wolframite-type MgWO4 (space group P2/c) was studied in PBE0@PBE, where its theoretical band gap equals 5.8 eV. Measurements on it find a band gap of 4.06 eV (wolframite, direct, optical absorption).
Within PBEsol, a tungsten dopant on a scandium site (W$_\text{Sc}$) in ScPtGa intermetallic (space group #189) (16.7% W-doped) is found to have a density of states within about 0.4 eV of the Fermi level of 0.488 states/eV per atom.
Within WC, the (100) surface of Co3Ag2Al (space group C2/m) (4.1 Å film) is found to have a work function of 3.9 eV.
A (100) slab of MgScZr intermetallic (space group #107) (film thickness 8.0 Å) was studied in r2SCAN, where its surface energy equals 1.5 J/m².
Y$_{3}$MnAl$_{3}$Ge$_{2}$ (yttrium manganese aluminum germanide) (space group #189) was studied in HISS (remark: not the ground state), where its density of states within about 0.2 eV of the Fermi level equals 0.331 states/eV per atom, its spin polarisation near the Fermi level equals 11.27 % and its largest spin moment on one atom equals 3.967 μB.
Hf$_{2}$Pt$_{12}$AlGa intermetallic (space group #139) was studied in SevenNet-l3i5 (machine-learned potential), where its shear modulus (Hill average) equals 68.09 GPa, its Young's modulus (Hill average) equals 184.7 GPa, its highest zone-centre vibration of the computed cell equals 194.7 cm⁻¹, its energy of mixing from HfPt6Ga and HfPt6Al in the P4/mmm structure equals 0.143 meV/atom, its Poisson's ratio (Hill average) equals 0.356 and its longitudinal speed of sound in a polycrystal equals 4.084 km/s.
Within SCAN+rVV10, Cd2Hg3S2Te3 (space group R3m) is found to have a theoretical band gap of 0.0 eV.
A (001) slab of lithium oxide (Li$_{2}$O) (space group #136) (film thickness 4.6 Å) was studied in rigid-ion Morse (force field), where its surface energy equals 1.1 J/m².
Hf$_{2}$V$_{3}$Rh intermetallic (space group #166) was studied in r2SCAN, where its lattice constant a equals 5.133 Å and its lattice constant c equals 12.71 Å.
Sr2FeO3F (space group I4mm) was studied in GW (G₀W₀@r2SCAN), where its theoretical widest gap near the Fermi level equals 3.477 eV and its theoretical gap between filled and empty levels equals 3.477 eV.
Within r2SCAN, a neutral vacant lanthanum site (Va$_\text{La}$) in LaMn$_{2}$Al$_{2}$C (lanthanum manganese aluminum carbide) (space group #123) (supercell size: 24 atoms) (remark: doubtful: the cell may not be fully relaxed) is found to have a net spin moment of the cell of 17.52 μB and a largest spin moment on one atom of 2.517 μB.
CdRb$_{2}$FCl$_{3}$ (space group #71) was studied in HSE06, where its formation energy equals -2.0 eV per atom.